DFT results

compound; method; remark; result
Pd monomer at a B step, the kind with triangular microfacets, on Pd(111); transition-state theory on RPBE with PBEsol's prefactor; "the same calculation in r2SCAN+rVV10 missed its lab check on barriers; the slab's magnetism may be an artefact; only a scale, as the barrier is under 3 kT"; "terrace diffusion hop rate per path at 250 °C 1.6e+11 s⁻¹; terrace diffusion hop rate per path at 400 °C 2.7e+11 s⁻¹"
single Co atom adsorbed at the B step edge (triangular microfacet) of Ti(0001); transition-state theory on PBEsol; the same calculation in r2SCAN+rVV10 missed its lab check on barriers; "terrace diffusion hop rate per path at 25 °C 3.3e+08 s⁻¹; terrace diffusion hop rate per path at 100 °C 2.1e+09 s⁻¹; terrace diffusion hop rate per path at 250 °C 1.7e+10 s⁻¹; terrace diffusion hop rate per path at 400 °C 5.4e+10 s⁻¹"
single Al adatom at an Ge-substituted B-type step of Al(111), with every second edge atom replaced by Ge; transition-state theory on RPBE with r2SCAN+rVV10's prefactor; "the same calculation in r2SCAN+rVV10 missed its lab check on barriers; the adatom is metastable, as it's lower once it enters or rearranges the surface; the added element's arrangement is assumed; only a scale, as the barrier is under 3 kT"; "terrace diffusion hop rate per path at 25 °C 1.1e+12 s⁻¹; terrace diffusion hop rate per path at 100 °C 1.4e+12 s⁻¹; terrace diffusion hop rate per path at 250 °C 1.9e+12 s⁻¹; terrace diffusion hop rate per path at 400 °C 2.2e+12 s⁻¹"
single Zn adatom at an A step (with a square microfacet) of Ir(111); transition-state theory on RPBE with r2SCAN+rVV10's prefactor; "the same calculation in r2SCAN+rVV10 missed its lab check on barriers; only a scale, as the barrier is under 3 kT"; "terrace diffusion hop rate per path at 250 °C 2.4e+11 s⁻¹; terrace diffusion hop rate per path at 400 °C 3.8e+11 s⁻¹"
single Ni adatom at a close-packed step of Cu(100); transition-state theory on r2SCAN+rVV10; this method missed its lab check on barriers; "terrace diffusion hop rate per path at 25 °C 18 s⁻¹; terrace diffusion hop rate per path at 100 °C 3400 s⁻¹; terrace diffusion hop rate per path at 250 °C 1.4e+06 s⁻¹; terrace diffusion hop rate per path at 400 °C 3.8e+07 s⁻¹"
a single Sb adatom at an A step (with a square microfacet) of Au(111); transition-state theory on PBEsol with r2SCAN+rVV10's prefactor; the same calculation in r2SCAN+rVV10 missed its lab check on barriers; "terrace diffusion hop rate per path at 25 °C 4.6e+09 s⁻¹; terrace diffusion hop rate per path at 100 °C 1.6e+10 s⁻¹; terrace diffusion hop rate per path at 250 °C 6.9e+10 s⁻¹"
a single Sn adatom at an A step (with a square microfacet) of Rh(111); transition-state theory on PBEsol; the same calculation in r2SCAN+rVV10 missed its lab check on barriers; "terrace diffusion hop rate per path at 25 °C 1e+10 s⁻¹; terrace diffusion hop rate per path at 100 °C 2.8e+10 s⁻¹"
single Ir adatom at a close-packed step of Pt(100); transition-state theory on RPBE with r2SCAN+rVV10's prefactor; "the same calculation in r2SCAN+rVV10 missed its lab check on barriers; the adatom is metastable, as it's lower once it enters or rearranges the surface; functionals disagree on its spin"; "terrace diffusion hop rate per path at 25 °C 2.7e-09 s⁻¹; terrace diffusion hop rate per path at 100 °C 4.4e-05 s⁻¹; terrace diffusion hop rate per path at 250 °C 2.8 s⁻¹; terrace diffusion hop rate per path at 400 °C 1300 s⁻¹"
a single Sn adatom at an A step (with a square microfacet) of Ru(0001); transition-state theory on PBEsol; "the same calculation in r2SCAN+rVV10 missed its lab check on barriers; only a scale, as the barrier is under 3 kT"; terrace diffusion hop rate per path at 400 °C 1.4e+11 s⁻¹
single Mo adatom at a close-packed step of Nb(110); transition-state theory on PBEsol; "the same calculation in r2SCAN+rVV10 missed its lab check on barriers; the adatom is metastable, as it's lower once it enters or rearranges the surface"; "terrace diffusion hop rate per path at 25 °C 1.1e+06 s⁻¹; terrace diffusion hop rate per path at 100 °C 1.9e+07 s⁻¹; terrace diffusion hop rate per path at 250 °C 4.9e+08 s⁻¹; terrace diffusion hop rate per path at 400 °C 3e+09 s⁻¹"
single Ru adatom at an A step (with a square microfacet) of Re(0001); transition-state theory on PBEsol with r2SCAN+rVV10's prefactor; the same calculation in r2SCAN+rVV10 missed its lab check on barriers; "terrace diffusion hop rate per path at 25 °C 62 s⁻¹; terrace diffusion hop rate per path at 100 °C 9400 s⁻¹; terrace diffusion hop rate per path at 250 °C 2.9e+06 s⁻¹; terrace diffusion hop rate per path at 400 °C 6.8e+07 s⁻¹"